At the rev-vdW-DF2 level, the band of the Si-O stretch of OH bonded to Hf and Si (mixed with the motion of the slab's own bonds; one mode per cell) at the reacting site after the step Hf-O-H* + HfCl4 → Hf-O-HfCl3* + HCl (earlier: HfCl4 binds at O-H and loses Cl as HCl, then H2O replaces the grafted group's Cl with OH, releasing HCl (three times)) on α-cristobalite SiO2(101) surface with 4.9 single silanol groups per nm² (A_cell = 1.6 nm²) (remark: the product may have lower forms) shows an average bond length for the stretching mode of 1.700 Å. At the rev-vdW-DF2 level, the band of the Si-C stretch of CH3 bonded to Si (mixed with the wag of SiH2 bonded to C and Ge; one mode per cell) at the reacting site after the step SiH3CH3(g) → SiH2CH3* + H* (at the two atoms of one dimer (bare Si and bare Ge)) on pristine Si(001)(2×1) (A_cell = 2.4 nm²) (remark: the product may have lower forms) shows an average bond length for the stretching mode of 1.881 Å.